Calculated properties

Task: estimate the r2SCAN with semicore states result for an O atom (bonded to 2 In and 2 Ga at 1.88 to 2.33 Å) in amorphous indium-gallium oxide (1:5 In:Ga) (non-defective cell, melt-quench realization 4) (remark: such values missed their lab check; a learned potential made the glass; the sign means little, as η is near 1).
Answer: C_Q(¹⁷O) -2.33 MHz

Q: What does HSE06 on r2SCAN geometries give for a Ga atom (bonded to 4 O; 2.38 Å from the defect) at interstitial H (charge +1; as a hydroxyl; nearest metals Ga at 2.4 Å, Ga at 2.5 Å, In at 2.6 Å, Ga at 2.9 Å and In at 3.3 Å) in amorphous In-Ga oxide (In:Ga = 1:2) (remark: such values missed their lab check; a learned potential made the glass; includes a lasting rearrangement of the glass)?
A: The ⁷¹Ga quadrupolar coupling constant C_Q is 9.3 MHz.

Q: What does DFT (r2SCAN) give for hexagonal SiC (4H, P6₃mc) with 3.0×10²¹ Be atoms/cm³ occupying 6.25% of the C positions (periodic array of neutral dopants, site beside 4 Si (quasi-cubic), at the undoped r2SCAN lattice, site symmetry 3m) (remark: not checked against measurements; another form is close in energy, and other methods may prefer it)?
A: The mean bond distance between the beryllium atom and its first neighbours is 2.024 Å, the smallest first-neighbour distance around beryllium is 1.964 Å, the longest Be nearest-neighbor bond length is 2.044 Å, the Be off-centering distance is 0.08 Å, the mean NN distance dNN of the replaced atom (undoped host) is 1.887 Å and the mean linear strain ε_lin if the fixed-cell constraint were released is 0.921 %.

Q: What does G0W0@ωB97X-D3(BJ)//ωB97X-D3(BJ) give for gaseous PEt3 (name: triethylphosphine)?
A: The binding energy of the occupied level numbered 1 from the HOMO, degenerate sets counted once is 8.5 eV, the binding energy of the occupied level numbered 2 from the HOMO, degenerate sets counted once is 10.8 eV, the binding energy of the occupied level numbered 3 from the HOMO, degenerate sets counted once is 12.5 eV, the binding energy of the occupied level numbered 4 from the HOMO, degenerate sets counted once is 12.9 eV, the binding energy of the occupied level numbered 5 from the HOMO, degenerate sets counted once is 13.1 eV and the binding energy of the occupied level numbered 6 from the HOMO, degenerate sets counted once is 13.8 eV.

Q: What does r2SCAN ΔSCF give for a N–H defect pair (N_{P}–H_{i}) in zinc blende InP (F-43m) (charge +1, atom: P with 4 In at 2.49 to 2.60 Å, 3.8 Å from the defect) (remark: such values missed their lab check, which had only other elements; one k-point can split like atoms by about 0.3 eV)?
A: The ΔBE(P 2p) vs. defect-free bulk is 0.42 eV, the initial-state term of ΔEB(P 2p) (defective minus perfect crystal) is 0.44 eV and the final-state term of the P 2p CLS (referenced to the defect-free bulk) is -0.02 eV.

Task: estimate the r2SCAN+rVV10 result for Rh_6/SiO2(101) (α-cristobalite, 2.4 OSiMe3 nm⁻², 2.4 OH nm⁻²) (remark: this method missed its lab check; reactions weren't searched for, so a lower one may exist).
Answer: energy difference E(surface bonds broken) − E(lowest intact form) -0.78 eV

Q: What does hybrid DFT (HSE06) give for Cr replacing Sn in rutile SnO2 (minimum-energy configuration at every charge state) (remark: not checked against measurements)?
A: The trace of the relaxation volume tensor for q = -1, EF at the VBM is -3.9 Å³ and the defect relaxation volume in charge state -1 at EF = E_CBM is -12.7 Å³.

Q: What does rev-vdW-DF2//r2SCAN+rVV10 give for the reaction O-H* + SiH3(NiPr2) → O-SiH3* + HNiPr2 (first ligand exchange) on GaN(0001), with OH on three in four of the top Ga atoms and H2O on the rest (cell cross-section 1.05 nm² parallel to the surface) (remark: not checked against measurements; other bonds change too; the polar slab has an unscreened field)?
A: The energy of reaction between isolated reactants and isolated products is -0.52 eV, the reaction energy from separated reactants to adsorbed products, before desorption is -0.88 eV and the energy cost of desorbing the gaseous product from the surface is 0.36 eV.

Task: estimate the rev-vdW-DF2 result for H/RhAl(110) (Al/Rh termination, Cl precoverage 3.0 nm⁻²) (1.01 nm² of surface per periodic cell).
Answer: d(H_ads–Rh_surf), shortest 1.87 Å and d(H_ads–Al_surf), shortest 1.99 Å

Q: What does r2SCAN+rVV10 give for the etch step O3(g) → O (on 1 S) + O2 (near the surface, with no covalent bond to it) (O3 breaking its O-O bond) on MoS2 (monolayer) (simulation cell with a 1.40 nm² cross-section parallel to the surface) (remark: its electronic state is in doubt)?
A: The ZPE correction to the reaction energy (separated reactants → product) is 0.04 eV.

Q: What does HSE06 on r2SCAN+rVV10 geometries give for 2H-phase MoSe2 (P63/mmc) with 2.08% Cl-for-Se substitution (dopant concentration 6.7×10²⁰ cm⁻³) (bulk layered material, dopants in the neutral charge state, periodically repeated, pristine-host r2SCAN+rVV10 cell, 3m point symmetry at the dopant site, without SOC) (remark: not checked against measurements; another form is close in energy, and other methods may prefer it; unreliable, as the coarse k-mesh may polarize the carriers falsely)?
A: The difference in valence band edge energy between spin channels (minority minus majority) is 0.017 eV.

Task: estimate the PBEsol on rescaled r2SCAN geometries result for a self-supporting film (orientation (110), thickness 1.86 nm) of cubic CoSi (P213) (36 layers of atoms, both sides ending in Si and cut 0.58 Å out from the next Co/Si plane) (remark: this method missed its lab check on elements' work functions).
Answer: work function 5.03 eV

Q: What does r2SCAN-D4/SMD//B3LYP-D4 give for the aqueous cleavage of the Si-N bond of Si(SiH3)3-NHSiH3 (a cluster model of silicon-rich nitride) by H3PO4 (3 further explicit waters, etchant at 1 mol/L, direct path with no adduct) (remark: this method missed its lab check; the change with temperature is unreliable; rough, as its top isn't a saddle; ωB97M-V's Si-N barriers are far below those from measured etch rates)?
A: The per-bond log10 TST rate (rate in s⁻¹) for 1 M etchant at T = 80 °C is 1.5 and the per-bond log10 TST rate (rate in s⁻¹) for 1 M etchant at T = 160 °C is 1.8.

Task: estimate the r2SCAN+rVV10 result for the etch step *NH2 + *NH → *N + NH3(g) (NH3 forming from NH2 and a neighbouring NH; once the site has reacted with 3 HBr) on clean (100) surface of TiN (simulation cell with a 1.16 nm² cross-section parallel to the surface) (remark: not checked against measurements; a higher saddle may lie on the way; its electronic state is in doubt; the initial surface may have a lower form; the reference surface relaxed to a lower form; the saddle covers only a later part of the step; the saddle covers only part of the step).
Answer: barrier for the reverse step, starting from the adsorbed products 1.61 eV

Q: What does rev-vdW-DF2 give for SiBr3N(CH3)2* → N(CH3)2* + SiBr3* on the Si-terminated HfSi(210) surface (b < c < a) (remark: this method missed its lab check; the path may rise further; a lower path, on which other bonds change too, may exist; only an estimate, as no saddle converged)?
A: The Ea from the adsorbed reactant is 0.46 eV and the transition-state energy relative to the gas-phase reactant is -0.66 eV.

Q: What does DD-r2SCAN give for a Sc–vacancy defect pair (Sc_{Si}–v_{Si}) in 4H-SiC (on two quasi-cubic Si lattice sites, total spin moment 1 μB in the 0 charge state and 2 μB in the -1 charge state) (remark: the same atoms are lower as another defect; the spin is unsure; may be a broken-symmetry spin state; such values missed their lab check)?
A: The vertical emission energy for radiative electron capture at charge state 0 is 1.76 eV, the optical ionization energy (vertical) for electron detrapping from charge -1 is 2.69 eV, the vertical luminescence energy for valence-band hole capture, initial defect charge -1 is 0.81 eV and the vertical valence-band-to-defect transition energy, initial charge 0 is 1.74 eV.